When the (010) surface of WVO4 (space group Cmmm) (10.3 Å film) is calculated with PBE, the E_vac − E_F is 4.95 eV.